Simulation summary

Re on Ru's site at the I1 stacking fault on (0001) in Ru in P63/mmc was studied in r²SCAN, where its Q_Bader(Re), site nearest the fault plane equals 0.32 e, its nearest-neighbour distance of Re at the site closest to the fault plane equals 2.674 angstrom, its Bader charge of Re far from the fault equals 0.36 e, its nearest-neighbor distance of Re far from the fault equals 2.639 angstrom and its relaxation volume at a bulk-like site far from the fault plane equals 1.1 Å3.
Within r2SCAN+rVV10, one Re atom on free-standing graphene with a six-atom hole (one ring) whose 6 rim atoms are replaced by N (where it lands) is found to have a Bader partial charge of rhenium of 1.31 e, a Hirshfeld magnetic moment of Re of 2.94 μB, a total spin magnetic moment of 3 μB and a closest Re–N distance of 2.02 angstrom.